Q: What does r2SCAN give for V migration by the interstitial mechanism in Mo2C [Pbcn] (axes a < c < b)?
A: The Bader charge of V (in the lowest state) is 0.87 e, the magnetic moment of V (in the lowest state) is 0 μB, the relaxation volume (in the lowest state) is 12.2 Å³, the shortest V-C distance (in the lowest state) is 2.20 Å and the shortest V-Mo distance (in the lowest state) is 2.27 Å.

Task: estimate the PBEsol result for monoclinic Y:HfO2 (space group P21/c) with 12.5% Y on the cation sublattice, 3.12% compensating vacancies on the O sublattice and sequential dopant filling of adjacent cation layers perpendicular to the polar phase's c axis (relaxed lattice, Hf28Y4O62 simulation cell) (remark: not checked against measurements).
Answer: calculated band gap (counting any defect levels) 3.79 eV

Q: What does harmonic transition-state theory on rev-vdW-DF2 give for the CH3CH2I* → CH3CHI* + H* step on the (0001) facet of Ru precovered with 1.3 hfac per nm² (1.59 nm² cell, hfac: hexafluoroacetylacetonate) (remark: this method missed its lab check on clean surfaces' barriers; only an estimate, as no saddle converged; further bonds break past the saddle)?
A: The log10 of the forward rate constant in s⁻¹ (200 °C) is 7.3, the log10 of the forward rate constant in s⁻¹ (300 °C) is 8.2, the log10 of the forward rate constant in s⁻¹ (400 °C) is 8.8 and the log10 of the backward rate constant in s⁻¹ (300 °C, per site at unit coverages) is 5.9.

Task: estimate the r2SCAN+rVV10 result for tetragonal (P42/nmc) HfO2 with Tm on 6.25% of the cation sites and compensating vacancies on 1.56% of the O sites (stress-free, one quasi-random Hf30Tm2O63 cell) (remark: this method missed its lab check).
Answer: energy relative to the polar Pca21 phase 42.2 meV per formula unit

Q: What does RPBE//rev-vdW-DF2 give for the transfer of one hydrogen atom from CH3CH(CH3)OH* to the surface, leaving CH3CH(CH3)O*, on Ir(111) initially covered with 1.9 EtCp groups/nm² (surface cell area 1.61 nm²) (remark: it binds differently on the clean surface; the clean surface's cell may differ in width)?
A: The energy of the transition state less that on the clean surface, both relative to the gas is 0.02 eV.

Task: estimate the TASK on r2SCAN geometries result for BP:Si (F-43m, [Si] = 2.7×10²¹ cm⁻³, 6.25% of the P sublattice) (periodic neutral impurities, r2SCAN lattice of the undoped host, spin-orbit coupling neglected) (remark: the same calculation in HSE06 missed its lab check).
Answer: calculated change in the band gap (undoped host with as many holes in jellium) 0.040 eV, optical effective mass (undoped host with as many holes in jellium) 0.404 m_e and unscreened plasma energy (undoped host with as many holes in jellium) 3.02 eV

Q: What does HSE06 give for Ta on Hf's site next to interstitial N in monoclinic HfO2 [P21/c] (charge -3, spin 1/2, about C1 symmetry, nucleus: Hf with 7 O at 2.03 to 2.60 Å and 1 N at 2.23 Å, 3.42 Å from the atom with the most spin) (remark: hardly checked against measurements for such a metal; the isotropic part lacks core polarization)?
A: The isotropic ¹⁷⁷Hf hyperfine coupling a is 93.7 MHz and the axial ¹⁷⁷Hf hyperfine coupling b (A∥ = a + 2b) is -0.90 MHz.

Q: What does HSE06 give for a C-on-Si antisite defect paired with a Si-on-C antisite defect in 4H-SiC (most stable geometry for each charge state) (remark: not checked against measurements)?
A: The transition level above valence band (+1/0) is 0.46 eV, the pressure coefficient of the transition level's height above the valence band (+1/0) is 6 meV/GPa and the pressure coefficient of the transition level's depth below the conduction band (+1/0) is -4 meV/GPa.

Q: What does ωB97X-D3(BJ) give for the reactant complex of the gas-phase insertion Ti(N(CH3)2)2Cl2 + SiF2 → Ti(N(CH3)2)2(SiClF2)Cl (singlet spin state)?
A: The Ti-Cl distance (bond that the reaction breaks) is 2.38 Å, the Ti-Cl Mayer bond order (bond that the reaction breaks) is 0.69, the Ti-Si distance (bond that the reaction forms) is 3.38 Å, the Ti-Si Mayer bond order (bond that the reaction forms) is 0.04, the Si-Cl distance (bond that the reaction forms) is 2.49 Å and the Si-Cl Mayer bond order (bond that the reaction forms) is 0.46.

Q: What does LAK on r2SCAN geometries give for an In atom (bonded to 5 O at 2.04 to 2.22 Å) in a-In-Zn-O (cation ratio In:Zn = 2:1) (defect-free, melt-quenched sample 6) (remark: such values missed their lab check, which had only other elements; a learned potential made the glass; the sign means little, as η is near 1)?
A: The quadrupole coupling C_Q of ¹¹⁵In is -108 MHz.

Task: estimate the ωB97X-D3(BJ) result for the precursor complex in the gas-phase ligand metathesis of SnH2Cl2 with BH3 giving SnH3Cl and BH2Cl (singlet spin state).
Answer: Sn-Cl distance (bond that the reaction breaks) 2.29 Å, Sn-Cl Mayer bond order (bond that the reaction breaks) 1.02, B-H distance (bond that the reaction breaks) 1.24 Å, B-H Mayer bond order (bond that the reaction breaks) 0.71, Sn-H distance (bond that the reaction forms) 2.11 Å and Sn-H Mayer bond order (bond that the reaction forms) 0.23

Task: estimate the HSE06-D3(BJ)//r2SCAN+rVV10 with a ωB97M-V cluster correction result for the etch step (*Ge)(*GeH)2Ge(OH) + H2O(g) → (*Ge)(*GeH)Ge(OH)2 + *GeH2 (H2O breaking the Ge-Ge chain bond) on (110)-oriented germanium in which every top surface atom carries one H atom (1.36 nm² surface cell) (remark: r2SCAN+rVV10 missed its lab check on barriers).
Answer: activation barrier (from the adsorbed state) 2.25 eV, transition-state energy (relative to the separated reactants) 1.90 eV and reverse barrier 1.06 eV

Task: estimate the harmonic transition-state theory on rev-vdW-DF2 result for Mo(CH2CHCHCH2)2(ads) → Mo(CH2CHCHCH2)(ads) + CH2CHCHCH2(ads) on Mo(110) (remark: this method missed its lab check on barriers; the barrier may be too low, as DFT didn't follow the whole path; the barrier may be far too high, as the path may not begin at the reactant's lowest pose).
Answer: log10 of the forward rate constant in s⁻¹ (200 °C) 4.7, log10 of the forward rate constant in s⁻¹ (300 °C) 6.1, log10 of the forward rate constant in s⁻¹ (400 °C) 7.1 and log10 of the backward rate constant in s⁻¹ (300 °C, per site at unit coverages) 5.2

Q: What does rev-vdW-DF2//r2SCAN+rVV10 give for 1L-MoS2 after adsorption of 8.6 Cl/nm² (1.40 nm² surface cell) (remark: a rebuilt layer, which a real surface needn't reach)?
A: The shift of the vacuum level from the unmodified surface (against the potential deep in the slab) is 0.37 eV.

Q: What does HSE06 on r2SCAN geometries give for an In atom (bonded to 6 O; to 5 O without the defect; 2.76 Å from the defect) at interstitial H (charge -1; as a hydroxyl; nearest metals In at 2.5 Å, In at 2.5 Å, In at 2.8 Å, In at 3.0 Å and In at 3.3 Å) in a-In-Ga-O (cation ratio In:Ga = 3:1) (remark: such values missed their lab check, which had only other elements; a learned potential made the glass; it may ionize in a larger cell; metals trap two of the electrons, and in HSE06 such forms are almost never as stable as charge +1; includes a lasting rearrangement of the glass)?
A: The quadrupole coupling C_Q of ¹¹⁵In is -125 MHz.

Q: What does LDA give for the AbBcA BaCcB to AbBcA CbAaC sliding transition in a bilayer of α-In2Se3-type In2S3 with the fourfold sides outward (at 1 GPa vertical pressure, sites listed from the bottom up, capitals for anions) (remark: not checked against measurements; a layer's own planes slip at some shifts, so it may keep its form only by symmetry; a change to the β form may be easier than sliding)?
A: The sliding barrier is 34.66 meV per unit cell and the sliding barrier per area is 2.736 meV/Å².

Q: What does r2SCAN give for an O atom (of a hydroxyl; neighbours In at 2.11 Å (which has 6 O), In at 2.14 Å (6 O), In at 2.35 Å (6 O); H at 0.975 Å; 0.97 Å from the defect) at interstitial H (charge -1; as a hydroxyl; nearest metals In at 2.4 Å, In at 2.5 Å, In at 2.5 Å, In at 2.6 Å and Ga at 3.0 Å) in a-In-Ga-O (cation ratio In:Ga = 2:1) (remark: such values missed their lab check; a learned potential made the glass; metals trap two of the electrons, and in HSE06 such forms are almost never as stable as charge +1; includes a lasting rearrangement of the glass)?
A: The quadrupole coupling C_Q of ¹⁷O is -5.29 MHz and the field-gradient asymmetry η is 0.33.

Task: estimate the RPBE//rev-vdW-DF2 result for the surface reaction Ta(CH3)2(NH)Cl2(ads) + H(ads) → Ta(CH3)(NH)Cl2(ads) + CH4(ads) on N-terminated ε-TaN(10-11) (remark: this method puts whole depositions too far uphill).
Answer: reaction energy (each species adsorbed separately) -0.75 eV

Task: estimate the PBEsol result for a single Ni adatom on 1.5% biaxially tensile-strained Ti(0001) (remark: the adatom is metastable, as it's lower once it enters or rearranges the surface).
Answer: distance to the nearest Ti atom (at its lowest site) 2.35 Å, height above the clean surface's outermost atom (at its lowest site) 1.60 Å and magnitude of its Hirshfeld spin moment (at its lowest site) 0.01 μB

Task: estimate the PBEsol on HSE06 geometries result for As on N's site next to Be on Ga's site in wurtzite GaN [P63mc] (charge 0, spin 1/2, about Cs symmetry, nucleus: As with 1 Be at 2.28 Å and 3 Ga at 2.29 to 2.30 Å, part of the defect and with the most spin).
Answer: quadrupole coupling eQVzz/h of ⁷⁵As 166 MHz and net spin on the atom (in its Voronoi cell) 0.380 electrons

Q: What does HSE06 give for a substitutional Al impurity at the Si site paired with a substitutional Al impurity at the Si site in HfSiO4 [I41/amd, No. 141] (charge -1, spin 1/2, about Cs symmetry, nucleus: Si with 4 O at 1.62 to 1.63 Å, 3.95 Å from the atom with the most spin) (remark: this charge is never the stable one)?
A: The net spin on the atom (in its Voronoi cell) is 0.000 electrons.

Task: estimate the r2SCAN+rVV10 result for the reaction Si-Si + H2 → Si-H + H-Si of one molecule with one Si-Si bond in amorphous Si52N56H16 (a model of Si-rich SiN:H at 13 at.% H concentration) (bond length 2.37 Å (site chosen for a low product energy), attacked Si bonded to 3 N and 1 Si, leaving Si bonded to 3 N and 1 Si, angles to the bond 98°, 98° and 117°) (remark: the glass is a bond-switching model).
Answer: calculated gap of the cell at Γ (before the molecule comes) 2.51 eV, calculated gap of the cell at Γ (with the molecule beside it, before it reacts) 2.51 eV and calculated gap of the cell at Γ (in the product) 2.52 eV

Q: What does PBEsol ΔSCF on r2SCAN+rVV10 geometries give for a C atom (in C2H7O3Sn; bonded to 3 H and O; one of 2 alike) of the adsorbed product of the step O-Sn(OMe)3* + H2O → O-Sn(OH)(OMe)2* + MeOH (earlier: Sn(OMe)4 monomer binds at O-H and loses OMe as MeOH) on hydroxylated wurtzite ZnO(0001), with 5.6 bridging OH per nm² (coverage 0.92 per nm²) (remark: not checked against measurements; the slab has an unscreened polarization field; the product may have lower forms)?
A: The core-level C 1s binding-energy shift (relative to C bonded to 3 H and O in gaseous Sn(OMe)4) is -2.68 eV.

Task: estimate the r2SCAN result for a substitutional Si impurity at the Hf site paired with a substitutional Sr impurity at the Hf site in ordered Hf0.5Zr0.5O2 [Pc, No. 7] (polar orthorhombic phase, Hf and Zr in alternate (001) planes, charge -2, atom: Sr with 8 O at 2.35 to 3.02 Å, part of the defect).
Answer: Bader charge of Sr (ground state) 1.59 e